[a collision-limit estimate on PBE0-D3(BJ)] the gas-phase reaction ZrCl2(NMe2)2 → ZrCl(NMe2)2 + Cl (remark: not checked against measurements): upper limit of log10 k∞ (k∞ in s⁻¹) at 200 °C = -38.6, upper limit of log10 k∞ (k∞ in s⁻¹) at 300 °C = -29.0, upper limit of log10 k∞ (k∞ in s⁻¹) at 400 °C = -22.2
[a collision-limit estimate on ωB97M(2)//PBE0-D3(BJ)] gas-phase reaction TaEtF4 → TaEtF3 + F (remark: not checked against measurements): upper limit of log10 k∞ (k∞ in s⁻¹) at 200 °C = -47.6, upper limit of log10 k∞ (k∞ in s⁻¹) at 300 °C = -36.3, upper limit of log10 k∞ (k∞ in s⁻¹) at 400 °C = -28.3
[a collision-limit estimate on ωB97M(2)//PBE0-D3(BJ)] the gas-phase reaction SiMe3(StBu) → SiMe3 + StBu (remark: not checked against measurements): upper limit of log10 k∞ (k∞ in s⁻¹) at 200 °C = -22.2, upper limit of log10 k∞ (k∞ in s⁻¹) at 300 °C = -15.0, upper limit of log10 k∞ (k∞ in s⁻¹) at 400 °C = -9.8
[a collision-limit estimate on PBE0-D3(BJ)] gas-phase reaction CoCp(CO)(PF3) → CoCp(PF3) + CO (remark: not checked against measurements): upper limit of log10 k∞ (k∞ in s⁻¹) at 200 °C = 3.2, upper limit of log10 k∞ (k∞ in s⁻¹) at 300 °C = 5.9, upper limit of log10 k∞ (k∞ in s⁻¹) at 400 °C = 7.8
[a collision-limit estimate on ωB97M-V//PBE0-D3(BJ)] the gas-phase reaction TiEt(OMe)3 → TiEt(OMe)2 + OMe (remark: not checked against measurements; unsure, as CCSD(T) disagrees): upper limit of log10 k∞ (k∞ in s⁻¹) at 200 °C = -25.9, upper limit of log10 k∞ (k∞ in s⁻¹) at 300 °C = -17.9, upper limit of log10 k∞ (k∞ in s⁻¹) at 400 °C = -12.3
[a collision-limit estimate on ωB97M-V//PBE0-D3(BJ)] gas-phase reaction Cu(hfac)(NH3) → Cu(hfac) + NH3, hfac: hexafluoroacetylacetonato (remark: not checked against measurements): upper limit of log10 k∞ (k∞ in s⁻¹) at 200 °C = 2.3, upper limit of log10 k∞ (k∞ in s⁻¹) at 300 °C = 4.9, upper limit of log10 k∞ (k∞ in s⁻¹) at 400 °C = 6.7
[a collision-limit estimate on PBE0-D3(BJ)] the gas-phase reaction Ru(C2Me2)(CO)4 → Ru(C2Me2)(CO)3 + CO, C2Me2: 2-butyne (remark: not checked against measurements): upper limit of log10 k∞ (k∞ in s⁻¹) at 200 °C = 8.1, upper limit of log10 k∞ (k∞ in s⁻¹) at 300 °C = 9.8, upper limit of log10 k∞ (k∞ in s⁻¹) at 400 °C = 11.0
[a collision-limit estimate on PBE0-D3(BJ)] gas-phase reaction Fe(acnac)3 → Fe(acnac)2 + acnac, acnac: 4-methylamino-3-penten-2-onato (remark: not checked against measurements; the functionals disagree widely; a ground state's spin is unsure): upper limit of log10 k∞ (k∞ in s⁻¹) at 200 °C = 8.1, upper limit of log10 k∞ (k∞ in s⁻¹) at 300 °C = 10.8, upper limit of log10 k∞ (k∞ in s⁻¹) at 400 °C = 12.7
[a collision-limit estimate on ωB97M-V//PBE0-D3(BJ)] gas-phase reaction Cu(hfac) → Cu + hfac, hfac: hexafluoroacetylacetonato (remark: not checked against measurements): upper limit of log10 k∞ (k∞ in s⁻¹) at 200 °C = -22.9, upper limit of log10 k∞ (k∞ in s⁻¹) at 300 °C = -15.9, upper limit of log10 k∞ (k∞ in s⁻¹) at 400 °C = -10.9
[a collision-limit estimate on CCSD(T)//PBE0-D3(BJ)] the gas-phase reaction Hf(SiMe3)(OMe)3 → Hf(OMe)3 + SiMe3 (remark: not checked against measurements): upper limit of log10 k∞ (k∞ in s⁻¹) at 200 °C = -9.0, upper limit of log10 k∞ (k∞ in s⁻¹) at 300 °C = -3.8, upper limit of log10 k∞ (k∞ in s⁻¹) at 400 °C = -0.2
[a collision-limit estimate on ωB97M(2)//PBE0-D3(BJ)] gas-phase reaction [InH2I]2 → 2 InH2I (remark: not checked against measurements): upper limit of log10 k∞ (k∞ in s⁻¹) at 200 °C = 5.7, upper limit of log10 k∞ (k∞ in s⁻¹) at 300 °C = 7.9, upper limit of log10 k∞ (k∞ in s⁻¹) at 400 °C = 9.4
[a collision-limit estimate on ωB97M(2)//PBE0-D3(BJ)] gas-phase reaction SeMe(tBu) → SeMe + tBu (remark: not checked against measurements): upper limit of log10 k∞ (k∞ in s⁻¹) at 200 °C = -8.6, upper limit of log10 k∞ (k∞ in s⁻¹) at 300 °C = -3.8, upper limit of log10 k∞ (k∞ in s⁻¹) at 400 °C = -0.3
[a collision-limit estimate on PBE0-D3(BJ)] the gas-phase reaction SnCl(OH)3 → SnCl(OH)2 + OH (remark: not checked against measurements): upper limit of log10 k∞ (k∞ in s⁻¹) at 200 °C = -20.7, upper limit of log10 k∞ (k∞ in s⁻¹) at 300 °C = -14.1, upper limit of log10 k∞ (k∞ in s⁻¹) at 400 °C = -9.4
[a collision-limit estimate on PBE0-D3(BJ)] the gas-phase reaction Ni(CO)3(PEt3) → Ni(CO)3 + PEt3 (remark: not checked against measurements): upper limit of log10 k∞ (k∞ in s⁻¹) at 200 °C = 2.7, upper limit of log10 k∞ (k∞ in s⁻¹) at 300 °C = 5.7, upper limit of log10 k∞ (k∞ in s⁻¹) at 400 °C = 7.7
[a collision-limit estimate on r2SCAN-D4//PBE0-D3(BJ)] gas-phase reaction SiCpCl3 → SiCpCl2 + Cl (remark: not checked against measurements): upper limit of log10 k∞ (k∞ in s⁻¹) at 200 °C = -32.3, upper limit of log10 k∞ (k∞ in s⁻¹) at 300 °C = -23.6, upper limit of log10 k∞ (k∞ in s⁻¹) at 400 °C = -17.6
[a collision-limit estimate on CCSD(T)//PBE0-D3(BJ)] the gas-phase reaction SiHF3 → SiHF2 + F (remark: not checked against measurements): upper limit of log10 k∞ (k∞ in s⁻¹) at 200 °C = -57.6, upper limit of log10 k∞ (k∞ in s⁻¹) at 300 °C = -44.4, upper limit of log10 k∞ (k∞ in s⁻¹) at 400 °C = -35.2
[a collision-limit estimate on PBE0-D3(BJ)] the gas-phase reaction GaHEt2 → GaEt2 + H (remark: not checked against measurements): upper limit of log10 k∞ (k∞ in s⁻¹) at 200 °C = -19.1, upper limit of log10 k∞ (k∞ in s⁻¹) at 300 °C = -12.9, upper limit of log10 k∞ (k∞ in s⁻¹) at 400 °C = -8.6
[a collision-limit estimate on ωB97M(2)//PBE0-D3(BJ)] gas-phase reaction Pd(CO)2 → Pd(CO) + CO (remark: not checked against measurements): upper limit of log10 k∞ (k∞ in s⁻¹) at 200 °C = 1.3, upper limit of log10 k∞ (k∞ in s⁻¹) at 300 °C = 4.0, upper limit of log10 k∞ (k∞ in s⁻¹) at 400 °C = 5.9
[a collision-limit estimate on PBE0-D3(BJ)] gas-phase reaction SnF → Sn + F (remark: not checked against measurements; spin-orbit coupling is treated only roughly): upper limit of log10 k∞ (k∞ in s⁻¹) at 200 °C = -35.8, upper limit of log10 k∞ (k∞ in s⁻¹) at 300 °C = -27.1, upper limit of log10 k∞ (k∞ in s⁻¹) at 400 °C = -20.9
[a collision-limit estimate on ωB97M(2)//PBE0-D3(BJ)] the gas-phase reaction TiCl3(O2CH) → TiCl3 + O2CH (remark: not checked against measurements): upper limit of log10 k∞ (k∞ in s⁻¹) at 200 °C = -24.3, upper limit of log10 k∞ (k∞ in s⁻¹) at 300 °C = -16.8, upper limit of log10 k∞ (k∞ in s⁻¹) at 400 °C = -11.5
[a collision-limit estimate on PBE0-D3(BJ)] gas-phase reaction Y(Me-amd)3 → Y(Me-amd)2 + Me-amd, Me-amd: N,N'-dimethylacetamidinato (remark: not checked against measurements): upper limit of log10 k∞ (k∞ in s⁻¹) at 200 °C = -30.4, upper limit of log10 k∞ (k∞ in s⁻¹) at 300 °C = -21.6, upper limit of log10 k∞ (k∞ in s⁻¹) at 400 °C = -15.4
[a collision-limit estimate on ωB97M(2)//PBE0-D3(BJ)] gas-phase reaction NbH5 → NbH4 + H (remark: not checked against measurements): upper limit of log10 k∞ (k∞ in s⁻¹) at 200 °C = -9.8, upper limit of log10 k∞ (k∞ in s⁻¹) at 300 °C = -5.3, upper limit of log10 k∞ (k∞ in s⁻¹) at 400 °C = -2.2
[a collision-limit estimate on ωB97M-V//PBE0-D3(BJ)] gas-phase reaction Ta(NEt)(NEtMe)3 → Ta(NEt)(NEtMe)2 + NEtMe (remark: not checked against measurements): upper limit of log10 k∞ (k∞ in s⁻¹) at 200 °C = -20.7, upper limit of log10 k∞ (k∞ in s⁻¹) at 300 °C = -13.5, upper limit of log10 k∞ (k∞ in s⁻¹) at 400 °C = -8.3
[a collision-limit estimate on ωB97M-V//PBE0-D3(BJ)] the gas-phase reaction TaCl4(SMe) → TaCl4 + SMe (remark: not checked against measurements): upper limit of log10 k∞ (k∞ in s⁻¹) at 200 °C = -8.7, upper limit of log10 k∞ (k∞ in s⁻¹) at 300 °C = -3.9, upper limit of log10 k∞ (k∞ in s⁻¹) at 400 °C = -0.6
[a collision-limit estimate on CCSD(T)//PBE0-D3(BJ)] gas-phase reaction VF3 → VF2 + F (remark: not checked against measurements; the program warned about an electronic state): upper limit of log10 k∞ (k∞ in s⁻¹) at 200 °C = -36.2, upper limit of log10 k∞ (k∞ in s⁻¹) at 300 °C = -27.1, upper limit of log10 k∞ (k∞ in s⁻¹) at 400 °C = -20.7
[a collision-limit estimate on CCSD(T)//PBE0-D3(BJ)] gas-phase reaction BF3 → BF2 + F (remark: not checked against measurements): upper limit of log10 k∞ (k∞ in s⁻¹) at 200 °C = -60.5, upper limit of log10 k∞ (k∞ in s⁻¹) at 300 °C = -46.8, upper limit of log10 k∞ (k∞ in s⁻¹) at 400 °C = -37.2
[a collision-limit estimate on PBE0-D3(BJ)] gas-phase reaction MoF5(NCO) → MoF5 + NCO (remark: not checked against measurements): upper limit of log10 k∞ (k∞ in s⁻¹) at 200 °C = -6.7, upper limit of log10 k∞ (k∞ in s⁻¹) at 300 °C = -2.1, upper limit of log10 k∞ (k∞ in s⁻¹) at 400 °C = 1.1
[a collision-limit estimate on r2SCAN-D4//PBE0-D3(BJ)] the gas-phase reaction Hf(tBu)(OMe)3 → Hf(OMe)3 + tBu (remark: not checked against measurements): upper limit of log10 k∞ (k∞ in s⁻¹) at 200 °C = -5.1, upper limit of log10 k∞ (k∞ in s⁻¹) at 300 °C = -0.4, upper limit of log10 k∞ (k∞ in s⁻¹) at 400 °C = 2.9
[a collision-limit estimate on CCSD(T)//PBE0-D3(BJ)] gas-phase reaction [BH2(NEt2)]2 → 2 BH2(NEt2) (remark: not checked against measurements): upper limit of log10 k∞ (k∞ in s⁻¹) at 200 °C = 11.7
[a collision-limit estimate on PBE0-D3(BJ)] the gas-phase reaction [SbF3]2 → 2 SbF3 (remark: not checked against measurements; the dimer is a loose pair): upper limit of log10 k∞ (k∞ in s⁻¹) at 200 °C = 12.8
[a collision-limit estimate on PBE0-D3(BJ)] the gas-phase reaction Co(MeCp)(cod) → Co(cod) + MeCp, cod: 1,5-cyclooctadiene (remark: not checked against measurements): upper limit of log10 k∞ (k∞ in s⁻¹) at 200 °C = -18.2, upper limit of log10 k∞ (k∞ in s⁻¹) at 300 °C = -11.3, upper limit of log10 k∞ (k∞ in s⁻¹) at 400 °C = -6.4
[a collision-limit estimate on r2SCAN-D4//PBE0-D3(BJ)] gas-phase reaction Ti(NHMe)4 → Ti(NHMe)3 + NHMe (remark: not checked against measurements): upper limit of log10 k∞ (k∞ in s⁻¹) at 200 °C = -17.9, upper limit of log10 k∞ (k∞ in s⁻¹) at 300 °C = -11.6, upper limit of log10 k∞ (k∞ in s⁻¹) at 400 °C = -7.1